ScWC2 (space group R-3m) by DFT-r2SCAN => unscreened plasma energy of the conduction electrons 5.19 eV, smallest principal Drude plasma energy ħω_p 4.98 eV, lowest bulk plasmon energy 22.60 eV, solar absorptance at zero transmittance 50 %, VLT (10 nm film) 31 %, spectral width of the indefinite-permittivity range 0.00 eV
ScW2Al4 (space group I4/mmm) by DFT-r2SCAN => unscreened plasma energy of the conduction electrons 4.01 eV, smallest principal Drude plasma energy ħω_p 3.37 eV, lowest bulk plasmon energy 17.77 eV, solar absorptance at zero transmittance 45 %, VLT (10 nm film) 29 %, spectral width of the indefinite-permittivity range 0.00 eV
Ti3Au4Al2 (space group P-3m1) by DFT-r2SCAN => unscreened plasma energy of the conduction electrons 3.18 eV, smallest principal Drude plasma energy ħω_p 3.05 eV, lowest bulk plasmon energy 12.83 eV, solar absorptance at zero transmittance 45 %, VLT (10 nm film) 25 %, spectral width of the indefinite-permittivity range 0.00 eV
AgV2Br6 (space group P-31m) by r2SCAN+U+rVV10 => unscreened plasma energy of the conduction electrons 0.53 eV, lowest bulk plasmon energy 0.51 eV, energy width of the transparent range above the plasmon 0.00 eV, solar absorptance at zero transmittance 86 %, VLT (10 nm film) 92 %, absorptive part ε2 of the interband dielectric function averaged from 800 to 2500 nm 0.86
ScNi4Ir (space group F-43m) by DFT-r2SCAN => unscreened plasma energy of the conduction electrons 2.99 eV, quasi-static Q_LSPR (−ε1/ε2) at 633 nm 0.28, solar absorptance at zero transmittance 36 %, VLT (10 nm film) 19 %, absorptive part ε2 of the interband dielectric function averaged from 800 to 2500 nm 58
Y3Co2Ge7 (space group Cmmm) by DFT-r2SCAN => unscreened plasma energy of the conduction electrons 3.85 eV, smallest principal Drude plasma energy ħω_p 2.33 eV, lowest bulk plasmon energy 16.51 eV, solar absorptance at zero transmittance 42 %, VLT (10 nm film) 18 %, spectral width of the indefinite-permittivity range 0.00 eV
Ba3NiSn4 (space group Pmmn) by DFT-r2SCAN => unscreened plasma energy of the conduction electrons 2.14 eV, smallest principal Drude plasma energy ħω_p 1.73 eV, lowest bulk plasmon energy 10.55 eV, solar absorptance at zero transmittance 54 %, VLT (10 nm film) 34 %, spectral width of the indefinite-permittivity range 0.00 eV
La2Pt4Ga5 (space group Fmmm) by DFT-r2SCAN => unscreened plasma energy of the conduction electrons 3.85 eV, smallest principal Drude plasma energy ħω_p 2.77 eV, lowest bulk plasmon energy 14.29 eV, solar absorptance at zero transmittance 43 %, VLT (10 nm film) 28 %, spectral width of the indefinite-permittivity range 0.00 eV
AuAsTe2 (space group P4/mmm) by r2SCAN+rVV10 => unscreened plasma energy of the conduction electrons 9.09 eV, lowest bulk plasmon energy 17.05 eV, quasi-static Q_LSPR (−ε1/ε2) at 633 nm 1.1, solar absorptance at zero transmittance 14 %, VLT (10 nm film) 19 %, spectral width of the indefinite-permittivity range 0.00 eV
Ti4NiN2 (space group Cmcm) by DFT-r2SCAN => unscreened plasma energy of the conduction electrons 3.25 eV, smallest principal Drude plasma energy ħω_p 2.19 eV, lowest bulk plasmon energy 15.31 eV, solar absorptance at zero transmittance 45 %, VLT (10 nm film) 27 %, spectral width of the indefinite-permittivity range 0.00 eV
YAgAu4Al2 (space group R-3m) by DFT-r2SCAN => unscreened plasma energy of the conduction electrons 5.82 eV, smallest principal Drude plasma energy ħω_p 4.31 eV, lowest bulk plasmon energy 12.36 eV, quasi-static Q_LSPR (−ε1/ε2) at 633 nm 1.2, solar absorptance at zero transmittance 28 %, VLT (10 nm film) 35 %
Sc4Bi2PSe (space group P2/m) by DFT-r2SCAN => unscreened plasma energy of the conduction electrons 3.30 eV, smallest principal Drude plasma energy ħω_p 2.74 eV, lowest bulk plasmon energy 16.40 eV, solar absorptance at zero transmittance 57 %, VLT (10 nm film) 31 %, spectral width of the indefinite-permittivity range 0.00 eV